1. monoclinic Na2CoMn2S6 [C2/m]: r2SCAN mean Bader charge (Na) 0.86 e, mean Bader charge (Co) 0.87 e, mean Bader charge (Mn) 1.36 e, mean Bader charge (S) -0.88 e
2. orthorhombic Sr2MnSbSe5 [Cmc21]: r2SCAN+rVV10 formation energy -1.3 eV/atom
3. monoclinic Ba2MnCl6 [P21/c]: r2SCAN+U+rVV10 mean Bader charge (Ba) 1.62 e, mean Bader charge (Mn) 1.44 e, mean Bader charge (Cl) -0.78 e
4. Zr3Pd3ZnIn2 [Amm2]: r2SCAN absorption of a small sphere in water (400 to 700 nm) 14 μm²/μm³, absorption of a small sphere in water (700 to 1350 nm) 3.9 μm²/μm³
5. triclinic AuIBr [P-1]: r2SCAN+rVV10 nearest neighbours (Au–Br) 2.57 Å, nearest neighbours (Au–I) 2.66 Å
6. V4MoRu3 [Pmmm]: r2SCAN field gradient Vzz (Mo) -6.91 ×10²¹ V/m², field gradient's asymmetry (Mo) 0.11, quadrupole coupling size (Mo) 3.68 MHz, highest NQR line (Mo) 1.10 MHz
7. orthorhombic ScHfRh4Si2 [Amm2]: r2SCAN quadrupole coupling size (Hf) 889 MHz, highest NQR line (Hf) 173 MHz
8. Y2MgBi [P4/mmm]: r2SCAN+rVV10 volume 27 Å³/atom
9. trigonal ordered Sr0.5Ca0.5PtGa [P-3m1]: r2SCAN absorption of a small sphere in water (400 to 700 nm) 29 μm²/μm³, absorption of a small sphere in water (700 to 1350 nm) 9.1 μm²/μm³
10. YIr2PdB [P4/mmm]: r2SCAN resistivity times mean free path along worst axis 53.6 ×10⁻¹⁶ Ω m²
11. SrCaZn2In2 [P-3m1]: r2SCAN unscreened plasma energy of free electrons 3.91 eV, lowest plasmon 11.46 eV, plasmonic quality −ε1/ε2 at 633 nm 0.42, sunlight absorbed by an opaque piece 41 %, daylight through a 10 nm film 30 %, width of hyperbolic range 0.00 eV
12. hexagonal BaAgAs [P63/mmc]: r2SCAN+rVV10 energy above hull 0.0 meV/atom, cohesive energy 3.77 eV/atom, density 6.49 g/cm³
13. tetragonal La2Pd3ZnSb4 [P-4m2]: r2SCAN nearest neighbours (Pd–Sb) 2.60 Å, nearest neighbours (Zn–Sb) 2.72 Å, nearest neighbours (La–Sb) 3.45 Å
14. orthorhombic La3Cu4Sn4 [Immm]: r2SCAN absorption of a small sphere in water (400 to 700 nm) 13 μm²/μm³, absorption of a small sphere in water (700 to 1350 nm) 4.5 μm²/μm³
15. orthorhombic ordered KBr0.25Cl0.75 [Cmmm]: HSE06 calculated band gap 6.1 eV
16. Mg3Rh2Pt [P4/mmm]: r2SCAN unscreened plasma energy of free electrons 6.02 eV, least unscreened plasma energy over polarisations 5.50 eV, lowest plasmon 15.31 eV, plasmonic quality −ε1/ε2 at 633 nm 0.65, sunlight absorbed by an opaque piece 30 %, daylight through a 10 nm film 31 %